DFT results

Compound, Space group, Case, Method, Result
AlGaRu, No. 47, -, HSE06, electronic DOS in a window of about ±0.2 eV centered on the Fermi energy 0.277 states/eV per atom; mean Fermi speed 10.30 10⁵ m/s; polycrystalline shear modulus in the Voigt-Reuss-Hill approximation 79.66 GPa; polycrystalline Young's modulus (Hill) 202.5 GPa; νH 0.271; longitudinal sound velocity vl (polycrystalline) 6.193 km/s
Ag2GePbSr, No. 44, using the SrAg2GaGe cell parameters, r²SCAN+SOC, electronic DOS in a window of about ±0.2 eV centered on the Fermi energy 0.296 states/eV per atom
AgAl4Y, No. 71, -, HSEsol+SOC, electronic DOS in a window of about ±0.2 eV centered on the Fermi energy 0.350 states/eV per atom
SrPt5, P6/mmm, +1.2% biaxial strain in the (10-10) plane, TASK, electronic DOS in a window of about ±0.2 eV centered on the Fermi energy 0.552 states/eV per atom
Al5RhW4, No. 83, -, r²SCAN+SOC, electronic DOS in a window of about ±0.2 eV centered on the Fermi energy 0.569 states/eV per atom
AgPt3Ru2, No. 123, using the Ru2Ni3Ag cell parameters, r²SCAN-L, electronic DOS in a window of about ±0.2 eV centered on the Fermi energy 1.103 states/eV per atom
AgNi2V, No. 123, using the VPd2Ag cell parameters, HSE06, electronic DOS in a window of about ±0.2 eV centered on the Fermi energy 0.720 states/eV per atom; mean Fermi speed 4.079 10⁵ m/s
AlAsGa2P2, No. 164, at 1.5 GPa, HSE06, electronic DOS in a window of about ±0.2 eV centered on the Fermi energy 0.278 states/eV per atom